Simulation summary

[HSE06 on r2SCAN geometries] a-InGaZnO (In:Ga:Zn = 2:3:1), O atom (bonded to 3 In and 1 Zn; 3.14 Å from the defect) at an O vacancy (charge +2; the missing O was bonded to 2 In and 2 Ga; nearest metals Ga at 2.4 Å, In at 2.5 Å, Ga at 2.6 Å, In at 2.9 Å and In at 3.6 Å) (remark: such values missed their lab check; a learned potential made the glass): C_Q(¹⁷O) = -2.87 MHz
[optB88-vdW//rev-vdW-DF2] COOH* on Al-terminated Ni₂Al₃(101̄1) (remark: the same calculation in rev-vdW-DF2 missed its lab check): formation energy (gas-phase references: H₂O, CH₄, H₂) = 0.35 eV
[rev-vdW-DF2] clean Si(001)-2×1, with its top two layers of Ge, band of the bend of GeH bonded to three Ge (2 modes per cell) at the reacting site after the step AsH3(g) → AsH2* + H* (at the two atoms of one dimer (bare Ge and bare Ge)), 2.4 nm² cell (remark: the product may have lower forms): harmonic freq. (intensity-weighted avg.) = 528 cm⁻¹
[r2SCAN+rVV10] (1̄11) facet of monoclinic HfO₂ hydroxylated to 2.3 terminal and 2.3 bridging OH sites per nm², band of the O-H stretch of hydrogen-bonded OH bonded to two Hf (one mode per cell) at the reacting site before the step O-H* + Ru(EtCp)(dmpd) → O-Ru(EtCp)* + Hdmpd (dmpd = 2,4-dimethylpentadienyl), 1.3 nm² cell: mean length of the bonds involved in the stretch = 0.997 Å, Cartesian interatomic force constant along the bond = 34.0 eV/Å², H···O hydrogen bond distance = 1.73 Å